Calculated properties

| Compound | Space group | System | Functional | Work function Φ [eV] |
|---|---|---|---|---|
| ScCo(221) surface | Pm-3m | - | r2SCAN | 3.48 |
| La₂Ni₂Ag(151) surface | Cmmm | spin-restricted | r2SCAN | 2.78 |
| Co₃Ru₄(10-11) surface | R-3m | - | r2SCAN | 4.71 |
| Lu₂Co₃Al(20-25) surface | R-3m | - | r2SCAN | 3.44 |
| CaZr2Ir2 | I4/mmm | (103) surface | r2SCAN | 3.12 |
| YOs2SiC | Cmcm | (110) surface | r²SCAN+rVV10 | 3.38 |
| MnNi₉Ga₂(113) surface | P4/mmm | - | r2SCAN | 4.74 |
| PbInO2 | R-3m | (0001) surface | LDA | 2.90 |
| TaNb₂O₆(001) surface | P4₂/mnm | - | PBEsol | 3.32 |
| Zr₅N₂(100) surface | C2/c | - | PBEsol | 3.09 |
| Ta₄Nb₂W₃(11-20) surface | P-3m1 | - | r2SCAN | 4.76 |
| SrPd₃Zn₂(21-30) surface | P6/mmm | - | r2SCAN | 3.40 |
| LaMnCuP₂(116) surface | I-4m2 | - | r2SCAN | 3.83 |
| Sr3Au8Sn3 | Pnnm | (010) surface | r2SCAN | 3.27 |
| TiW₃(331) surface | Fm-3m | - | r2SCAN | 4.36 |
| Ta5Si3N | P63/mcm | (11-22) surface | PBEsol | 4.33 |